[r2SCAN meta-GGA] Zn2SO in #156 (remark: doubtful: it includes the strain energy of another functional's geometry): mixing energy relative to ZnO and ZnS in the P63mc structure = 149.3 meV per atom